[r2SCAN] BGdPd7 (F-43m, No. 216) (remark: the magnetic order is undecided): largest site-resolved magnetic moment = 7.01 μ_B, saturation magnetization = 0.60 T, abs((N_↑ − N_↓)/(N_↑ + N_↓)) at E_F = 1 %, FM stabilisation energy against the most favourable competing order = 1 meV per magnetic atom